Calculated properties

crystal	system	method	remark	result
Si0.5Ge0.5(100) (2×1) reconstruction with one Cl on each atom of the dimers	etch step (*Ge)(*Si)SiCl2 + HCl(g) → (*Si)SiCl3 + *GeH (HCl breaking the Si-Ge back bond; once the site has reacted with 1 HCl), A = 1.22 nm² per surface cell	r²SCAN+rVV10	includes the strain of a crowded layer; one random arrangement of the alloy; other bonds change too	zero-point correction to the reaction energy (from the separated reactants to the product) 0.03 eV
fluorinated rutile GeO2(110), with 5.6 terminal F and 5.6 bridging F per nm²	etch step *GeF2 + HCl(g) → *GeF2-Cl + H (on 1 O) (HCl splitting its H-Cl bond), at a site with one Ge that starts bonded to O at 1.84, O at 1.84, O at 1.86, O at 1.86, F at 1.92 and F at 1.92 Å, 1.07 nm² cell	r²SCAN+rVV10	other bonds change too; sensitive to the slab's thickness; the product isn't quite the equation's	zero-point correction to the reaction energy (from the separated reactants to the product) 0.17 eV
amorphous Si3N4 with F and NH surface densities of 4.3 and 4.3 nm⁻², respectively	etch step (*N)SiF3 + H(g) → *NH + SiF3(g) (H• breaking the last Si-N back bond, from the N side; once the site has reacted with 2 HF), at a site with one Si that starts bonded to F at 1.57, F at 1.58, F at 1.58 and N at 1.67 Å, whose 1.67 Å bond breaks, 1.16 nm² cell	r²SCAN+rVV10	its edge-sharing tetrahedra may be unusually reactive; one patch of a glass that a learned potential made; one site of one small amorphous model; the surface is metastable, as it has a lower form	zero-point correction to the reaction energy (from the separated reactants to the separated products) 0.22 eV
aminated m-HfO2(001) (3.8 bridging NH2/nm², 3.8 bridging OH/nm²)	etch step *Hf + *NH2 + HBr(g) → *Hf-Br + NH3(g) (HBr turning NH2 into NH3), A = 1.06 nm² per surface cell	r²SCAN+rVV10	the surface is metastable, as it has a lower form	zero-point correction to the reaction energy (from the separated reactants to the separated products) 0.05 eV
H-precovered 4H-SiC(0001) surface with bilayer steps, bare only where the reaction needs open sites	reaction CH3* + H* → CH4(g) (recombinative desorption) at an atom of a step's edge and the lower terrace's nearest (C-CH3 and Si-H), lateral cell area of 2.62 nm²	r²SCAN+rVV10	a state with two lone dangling bonds may have a lower, spin-polarized form	zero-point correction to the reaction energy (to the separated products) -0.11 eV
Si(111) with one H on each top Si atom	etch step F2(g) → F (on a further H) + F (on a further Si), with the surface's Si-H parted, which frees HF (the first reaction of F2 near the Si-Si back bond of (*Si)SiF3), A = 1.15 nm² per surface cell	r²SCAN+rVV10	-	zero-point correction to the reaction energy (from the separated reactants to the product) 0.06 eV
amorphous SiOCN with 11% H (modelled as Si40O40N18C10H14)	reaction Si-C + NH3 → Si-NH2 + H-C of one molecule with one Si-C bond, at one 1.98 Å bond picked for a low transition state and for a low product, with the attacked Si bonded to 2 O, 1 N and 1 C, and the leaving C to 2 H and 2 Si at angles of 97°, 109° and 140° to the bond	r²SCAN+rVV10	the glass is a bond-switching model	zero-point correction to the reaction energy (from the free gas and the empty glass) 0.10 eV
β-phase ZrF4(100)	ligand transfer F* + BCl3 → Cl* + BFCl2, which hands Cl to a top Zr atom (originally bonded to 6 F; already with 2 Cl in place of as many F), A = 1.54 nm² per surface cell	r²SCAN+rVV10	other bonds change too	zero-point correction to the reaction energy (from the separated reactants to the separated products) 0.02 eV
amorphous SiO2 with 1.4 free OH per nm²	ligand transfer O* + Hhfac → O-H* + hfac*, which hands hfac to a top Si atom (originally bonded to 4 O), 1.45 nm² cell	r²SCAN+rVV10	one patch of a glass that a learned potential made; other bonds change too; the site is in a strained three-membered ring; the surface is metastable, as it has a lower form	zero-point correction to the reaction energy (from the separated reactants to the product) 0.03 eV
bare (111) facet of bixbyite-structured In2O3	ligand transfer O* + BF3 → O-BF2* + F*, which hands F to a top In atom (originally bonded to 5 O), A = 1.78 nm² per surface cell	r²SCAN+rVV10	the ligand ends on another atom	zero-point correction to the reaction energy (from the separated reactants to the product) 0.02 eV
Nb(110) bearing 0.8 terrace Cl per nm²	etch step *NbCl4 + *Cl → NbCl5(g) (the Nb is an adatom, and takes Cl from the terrace), A = 1.23 nm² per surface cell	r²SCAN+rVV10	-	zero-point correction to the reaction energy (to the separated products) -0.01 eV
CuCl2(001)	ligand transfer Cl* + Zn(C2H5)2 → C2H5* + ZnCl(C2H5), which hands C2H5 to a top Cu atom (originally bonded to 4 Cl), 1.67 nm² cell	r²SCAN+rVV10	a lower magnetic state may exist; the product has a lower form	zero-point correction to the reaction energy (from the separated reactants to the separated products) 0.01 eV
glassy HfAl2O5	reaction Hf-O + HF → Hf-F + H-O of one molecule with one Hf-O bond, single 2.12 Å bond chosen for low E_TS, 6 O around the attacked Hf, 2 Al and 1 Hf around the leaving O, whose other bonds make 100° and 106° with this one	r²SCAN+rVV10	a learned potential made the glass; the molecule falls apart with no barrier; the attacked bond doesn't fully break	zero-point correction to the reaction energy (from the free gas and the empty glass) 0.11 eV
glassy La2Si2O7	reaction La-O + H2O → La-OH + H-O of one molecule with one La-O bond, one bond selected for low product energy, r = 2.36 Å, CN(attacked La) = 7 O, CN(leaving O) = 3 La, angles to the bond at the leaving atom 109° and 110°	r²SCAN+rVV10	a learned potential made the glass; other bonds change too; the molecule falls apart with no barrier; the attacked bond doesn't fully break	zero-point correction to the reaction energy (from the free gas and the empty glass) 0.09 eV
Ta(110) bearing 4.9 terrace Cl per nm²	etch step *TaCl3 + *Cl → TaCl4(g) (the Ta is an adatom, and takes Cl from the terrace), A = 1.23 nm² per surface cell	r²SCAN+rVV10	the open-shell product is less sure	zero-point correction to the reaction energy (to the separated products) -0.03 eV
glassy MgSiO3	reaction Si-O + H2O → Si-OH + H-O of one molecule with one Si-O bond, for one 1.6 Å Si–O bond chosen for a low-energy transition state, attacked Si bonded to 4 O, leaving O bonded to 1 Si and 3 Mg at 116°, 118° and 139° to that bond	r²SCAN+rVV10	a learned potential made the glass; other bonds change too; the attacked bond doesn't fully break; counted from a lower form of the glass	zero-point correction to the reaction energy (from the free gas and the empty glass) 0.08 eV
glassy Al2O3	reaction Al-O + HCl → Al-Cl + H-O of one molecule with one Al-O bond, for one 1.88 Å Al–O bond chosen for its low-energy transition state, attacked Al coordinated by 5 O, leaving O by 3 Al, Al–O–Al angles 94° and 131° to that bond	r²SCAN+rVV10	a learned potential made the glass; other bonds change too; the molecule falls apart with no barrier; the attacked bond doesn't fully break	zero-point correction to the reaction energy (from the free gas and the empty glass) 0.15 eV
bare tetragonal SrTiO3(001), SrO-ended	etch step Cl2(g) → Cl (on 1 O and 2 Sr) + Cl (on 2 Sr) (Cl2 breaking its Cl-Cl bond), 1.21 nm² cell	r²SCAN+rVV10	-	zero-point correction to the reaction energy (from the separated reactants to the product) 0.03 eV
amorphous InGaZnO4	reaction Zn-O + HF → Zn-F + H-O of one molecule with one Zn-O bond, at one 1.99 Å bond picked as typical, with the attacked Zn bonded to 4 O, and the leaving O to 3 Zn and 1 In at angles of 107°, 108° and 126° to the bond	r²SCAN+rVV10	a learned potential made the glass; other bonds change too; the molecule falls apart with no barrier	zero-point correction to the reaction energy (from the free gas and the empty glass) 0.12 eV
glassy AlN	reaction Al-N + H2 → Al-H + H-N of one molecule with one Al-N bond, one bond selected for low product energy, r = 1.79 Å, CN(attacked Al) = 4 N, CN(leaving N) = 3 Al, angles to the bond at the leaving atom 107° and 136°	r²SCAN+rVV10	a learned potential made the glass; other bonds change too; the attacked bond doesn't fully break	zero-point correction to the reaction energy (from the free gas and the empty glass) 0.27 eV
Cu(100) bearing 5.9 terrace Cl per nm²	etch step *CuCl + *Cl → CuCl2(g) (the Cu is an adatom, and takes Cl from the terrace), A = 1.01 nm² per surface cell	r²SCAN+rVV10	the open-shell product is less sure	zero-point correction to the reaction energy (to the separated products) -0.03 eV
glassy SiO_x at x = 1.5 (Si44O66 structural model)	reaction Si-Si + NH3 → Si-NH2 + H-Si of one molecule with one Si-Si bond, single reaction site chosen for low E_TS, 2.42 Å bond, first shell of attacked Si: 2 O and 2 Si, of leaving Si: 2 O and 2 Si, θ at the leaving atom = 101°, 105° and 125° relative to the bond	r²SCAN+rVV10	the glass is a bond-switching model	zero-point correction to the reaction energy (from the free gas and the empty glass) 0.05 eV
glassy SnO2	reaction Sn-O + HF → Sn-F + H-O of one molecule with one Sn-O bond, a single typical 2.25 Å bond between the attacked Sn (bound to 6 O) and the leaving O (bound to 3 Sn, angles to the bond 106° and 118°)	r²SCAN+rVV10	a learned potential made the glass; other bonds change too; the molecule splits at another bond first	zero-point correction to the reaction energy (from the free gas and the empty glass) 0.12 eV
glassy Si2N2O	reaction Si-O + H2 → Si-H + H-O of one molecule with one Si-O bond, single site chosen for low product energy, bond length: 1.68 Å, attacked Si coordination: 3 O + 1 N, leaving O coordination: 2 Si, bond angle at that O: 89°	r²SCAN+rVV10	a learned potential made the glass; other bonds change too	zero-point correction to the reaction energy (from the free gas and the empty glass) 0.27 eV
bare Si(001)-(2×1) surface, biaxial strain +3.0%	reaction 2 As (top layer) → As2(g) + a dimer vacancy (desorption of a group V dimer) at the two atoms of one dimer (bare As and bare As), lateral cell area of 2.51 nm²	r²SCAN+rVV10	-	zero-point correction to the reaction energy (to the separated products) -0.07 eV
Mo(110) bearing 5.4 terrace Cl per nm²	etch step *MoO2Cl + *Cl → MoO2Cl2(g) (the Mo is an adatom, and takes Cl from the terrace), A = 1.12 nm² per surface cell	r²SCAN+rVV10	the initial surface has a lower form	zero-point correction to the reaction energy (to the separated products) 0.01 eV
clean TiC(100) slab	etch step Cl2(g) → 2 Cl (each on 1 Ti) (Cl2 breaking its Cl-Cl bond), A = 1.21 nm² per surface cell	r²SCAN+rVV10	-	zero-point correction to the reaction energy (from the separated reactants to the product) 0.02 eV
bare (110) surface of rutile TiO2	ligand transfer O* + CCl4 → O-CCl3* + Cl*, which hands Cl to a top Ti atom (originally bonded to 5 O), A = 1.15 nm² per surface cell	r²SCAN+rVV10	other bonds change too; sensitive to the slab's thickness	zero-point correction to the reaction energy (from the separated reactants to the product) 0.06 eV
RuAl(110) bearing 4.0 Br per nm² on the terrace	etch step *AlBr + *Br → AlBr2(g) (the Al is an adatom, and takes Br from the terrace), A = 1.00 nm² per surface cell	r²SCAN+rVV10	other bonds change too; r2SCAN+rVV10's magnetism here may be an artefact; the open-shell product is less sure	zero-point correction to the reaction energy (to the separated products) -0.05 eV
fluorinated bixbyite Y2O3(111), with 3.1 bridging F per nm²	etch step HF(g) → F (on 3 Y) + H (on 1 O) (HF splitting its H-F bond, starting over Y and O), 1.94 nm² cell	r²SCAN+rVV10	-	zero-point correction to the reaction energy (from the separated reactants to the product) 0.09 eV
glassy Hf2Si2O5N2	reaction Hf-N + HF → Hf-F + H-N of one molecule with one Hf-N bond, cleavage of one 2.09 Å bond selected for a low-lying TS, attacked Hf coordinated to 3 O and 3 N, departing N to 1 Si and 2 Hf at 111° and 122° relative to the cleaved bond	r²SCAN+rVV10	a learned potential made the glass; other bonds change too; the molecule falls apart with no barrier; the attacked bond doesn't fully break	zero-point correction to the reaction energy (from the free gas and the empty glass) 0.13 eV
glassy Al2SiO5	reaction Al-O + H2O → Al-OH + H-O of one molecule with one Al-O bond, for one 1.92 Å Al–O bond chosen for its low-energy transition state, attacked Al coordinated by 5 O, leaving O by 3 Al, Al–O–Al angles 124° and 127° to that bond	r²SCAN+rVV10	a learned potential made the glass; other bonds change too	zero-point correction to the reaction energy (from the free gas and the empty glass) 0.15 eV